Simulation summary

reaction cyclo[CH(Si)CHCHCHCH]* → (Cp)* + Si* on Si-terminated HfSi(210) (axes b < c < a) by rev-vdW-DF2 (remark: this method missed its lab check; the barrier may be too low, as DFT didn't follow the whole path) -> forward barrier Ea,fwd, referenced to the adsorbed reactant 0.25 eV
elementary step CH₂NCH* → CH₂NC* + H* on the Al/Cu-terminated η2-CuAl(001) surface, with cell axes ordered b < c < a by optB88-vdW//rev-vdW-DF2 (remark: the same calculation in rev-vdW-DF2 missed its lab check) -> forward barrier Ea,fwd, referenced to the adsorbed reactant 1.51 eV
the reaction PtO(MeCp)* → PtO* + (MeCp)* on Pt(111) by RPBE//rev-vdW-DF2 (remark: an adsorbate's ring lies on the surface, and has nearly left its metal; the barrier may be far too high, as the path may not begin at the reactant's lowest pose) -> forward barrier Ea,fwd, referenced to the adsorbed reactant 0.45 eV
reaction CHC* → CH* + C* on Ru/Si-terminated CsCl-type RuSi(110) precovered with 14.4 Si per nm², 0.97 nm² cell by r2SCAN+rVV10//rev-vdW-DF2 (remark: the same calculation in rev-vdW-DF2 missed its lab check on clean surfaces' barriers; an adsorbed state may be short-lived; the surface itself rearranges) -> forward barrier Ea,fwd, referenced to the adsorbed reactant 1.89 eV
reaction SiH3N(CH3)2* → N(CH3)2* + SiH3* on Ni/Si-terminated NiSi(111) precovered with 1.9 (EtCp) per nm², 1.54 nm² cell by r2SCAN+rVV10//rev-vdW-DF2 (remark: the same calculation in rev-vdW-DF2 missed its lab check on clean surfaces' barriers) -> forward barrier Ea,fwd, referenced to the adsorbed reactant 0.29 eV
decomposition of Al(C₂H₅)₃* to Al(C₂H₅)₂* + C₂H₅* on F-covered Al/Rh-terminated RhAl(110) at 9.9 F/nm², 1.01 nm² cell by rev-vdW-DF2 (remark: this method missed its lab check on clean surfaces' barriers; the surface itself rearranges; the layer rearranges into a lower form than its reference; it may split as it lands; the layer has a lower arrangement that the search missed; counts from the reactant's rearranged layer; the top may be too high, as its layer is in a higher form than the reactant's; the search may have missed a lower arrangement of the layer; may include a further rebuilding of the surface) -> forward barrier Ea,fwd, referenced to the adsorbed reactant 0.09 eV
dissociation of adsorbed CH₃CCH into adsorbed CH₂CCH and H on Ir(100) by rev-vdW-DF2 (remark: this method missed its lab check) -> forward barrier Ea,fwd, referenced to the adsorbed reactant 0.63 eV, transition-state energy referenced to the vapour-phase reactant -3.06 eV
reaction MoCp(CO)2(NO)* → Mo(cyclo[CCHCHCHCH])(CO)2(NO)* + H* on Mo(110) precovered with 11.4 O per nm², 1.75 nm² cell by RPBE//rev-vdW-DF2 (remark: the layer rearranges into a higher form than its reference, and a lower one may exist; the layer has a lower arrangement that the search missed) -> forward barrier Ea,fwd, referenced to the adsorbed reactant 1.28 eV
surface reaction CHCHCCH_ads → C₂H₂_ads + CHC_ads on NiAl(100), Al termination by optB88-vdW//rev-vdW-DF2 (remark: the same calculation in rev-vdW-DF2 missed its lab check) -> forward barrier Ea,fwd, referenced to the adsorbed reactant 1.65 eV
the reaction Hf(CH3OH)(MeCp)2(NH2)* → Hf(MeCp)2(NH2)* + CH3OH* on Hf/N-terminated HfN(100) by RPBE//rev-vdW-DF2 -> forward barrier Ea,fwd, referenced to the adsorbed reactant 0.47 eV
SiHCl₃* → SiCl₃* + H* on tetragonal MoSi₂(112), Si-terminated, 1.8 C₆H₆ nm⁻² precoverage, 1.65 nm² cell by RPBE//rev-vdW-DF2 (remark: only an estimate, as no saddle converged; the reactant is unbound in this method, so this means little) -> forward barrier Ea,fwd, referenced to the adsorbed reactant 0.76 eV
the reaction Mo((CH3)3CNH2)((CH3)3CN)(NH)* → Mo((CH3)3CN)(NH)* + (CH3)3CNH2* on Mo/N-terminated β-Mo2N(001) by r2SCAN+rVV10//rev-vdW-DF2 (remark: the same calculation in rev-vdW-DF2 missed its lab check) -> forward barrier Ea,fwd, referenced to the adsorbed reactant 0.62 eV
CH₃CH(CH₃)OH* dissociation to CH₃CH(CH₃)O* and H* on the Ru(0001) surface at a Cp precoverage of 1.9 nm⁻², 1.59 nm² cell by r2SCAN+rVV10//rev-vdW-DF2 (remark: the same calculation in rev-vdW-DF2 missed its lab check on clean surfaces' barriers) -> forward barrier Ea,fwd, referenced to the adsorbed reactant 0.61 eV
the reaction SiI3OCH(CH3)2* → CH3CH(CH3)O* + SiI3* on Si/Ti-terminated Ti5Si3(0001) by rev-vdW-DF2 (remark: this method missed its lab check; the program warned about an electronic state; an adsorbate has partly split; it probably has a faster way to split; further bonds break past the saddle) -> forward barrier Ea,fwd, referenced to the adsorbed reactant 0.52 eV
CH₃CH₂OH* dissociating to CH₂CH₂OH* + H* on Rh(111) at 2.5 Me-amd/nm², 1.57 nm² cell, Me-amd: N,N'-dimethylacetamidinate by RPBE//rev-vdW-DF2 (remark: the reactant is unbound in this method, so this means little) -> forward barrier Ea,fwd, referenced to the adsorbed reactant 1.11 eV
the reaction AlHF2* → AlHF* + F* on Al-terminated Ni2Al3(10-11) by r2SCAN+rVV10//rev-vdW-DF2 (remark: the same calculation in rev-vdW-DF2 missed its lab check) -> forward barrier Ea,fwd, referenced to the adsorbed reactant 0.64 eV, transition-state energy referenced to the vapour-phase reactant -1.96 eV
reaction Ti(CH3CH(CH3)O)4* → Ti(CH3CH(CH3)O)3* + CH3CH(CH3)O* on Si-terminated C54-TiSi2(111) precovered with 3.3 N(CH3)2 per nm², 1.82 nm² cell by r2SCAN+rVV10//rev-vdW-DF2 (remark: the same calculation in rev-vdW-DF2 missed its lab check on clean surfaces' barriers; only an estimate, as no saddle converged) -> forward barrier Ea,fwd, referenced to the adsorbed reactant 1.96 eV, transition-state energy referenced to the vapour-phase reactant 1.08 eV
SiBr* → Br* + Si* on the Si-terminated (110) surface of Mo₅Si₃ by optB88-vdW//rev-vdW-DF2 (remark: the same calculation in rev-vdW-DF2 missed its lab check) -> forward barrier Ea,fwd, referenced to the adsorbed reactant 0.75 eV
the reaction Al(C2H5)2(Cp)* → Al(C2H5)2* + (Cp)* on Al/Cu-terminated θ-CuAl2(101) by r2SCAN+rVV10//rev-vdW-DF2 (remark: the same calculation in rev-vdW-DF2 missed its lab check) -> forward barrier Ea,fwd, referenced to the adsorbed reactant 0.40 eV, transition-state energy referenced to the vapour-phase reactant -1.16 eV
reaction cyclo[CH2CHCHCHCHCH]* → C6H6* + H* on Al/Ru-terminated RuAl(110) by RPBE//rev-vdW-DF2 -> forward barrier Ea,fwd, referenced to the adsorbed reactant 0.72 eV
SiH₃CH₃* → SiH₂CH₃* + H* on O-precovered, Si-terminated Mo₃Si(110) (17.0 O/nm²), 1.35 nm² cell by r2SCAN+rVV10//rev-vdW-DF2 (remark: the same calculation in rev-vdW-DF2 missed its lab check on clean surfaces' barriers; the surface itself rearranges; the layer rearranges into a lower form than its reference; it may split as it lands; the layer has a lower arrangement that the search missed; counts from the reactant's rearranged layer; the top may be too high, as its layer is in a higher form than the reactant's; the search may have missed a lower arrangement of the layer; may include a further rebuilding of the surface) -> forward barrier Ea,fwd, referenced to the adsorbed reactant 1.11 eV
decomposition of CHCCHCC* to CCCHCC* + H* over Al/Co-terminated CoAl(110) in the presence of preadsorbed atomic oxygen (4.4 atoms/nm²), 0.91 nm² cell by RPBE//rev-vdW-DF2 (remark: the layer rearranges into a lower form than its reference; counts from the reactant's rearranged layer) -> forward barrier Ea,fwd, referenced to the adsorbed reactant 0.84 eV, activation energy of the reverse reaction from the separately adsorbed products 0.96 eV
reaction H2* → 2 H* on Si-terminated tetragonal WSi2(112) precovered with 14.5 Si per nm², 1.24 nm² cell by rev-vdW-DF2 (remark: this method missed its lab check on clean surfaces' barriers; the surface itself rearranges; the layer rearranges into a lower form than its reference; an adsorbed state may be short-lived; the search may have missed a lower arrangement of the layer) -> forward barrier Ea,fwd, referenced to the adsorbed reactant 0.53 eV
SiH₃N(CH₃)₂* → SiH₂N(CH₃)₂* + H* elementary reaction on Si-terminated PtSi ((011) facet, axes b < a < c) with an F precoverage of 5.1 per nm², 1.58 nm² cell by optB88-vdW//rev-vdW-DF2 (remark: the same calculation in rev-vdW-DF2 missed its lab check on clean surfaces' barriers; the surface itself rearranges; the layer rearranges into a higher form than its reference, and a lower one may exist; DFT didn't follow the whole path) -> forward barrier Ea,fwd, referenced to the adsorbed reactant 0.43 eV, transition-state energy relative to that on the clean surface, both referenced to the gas phase 0.65 eV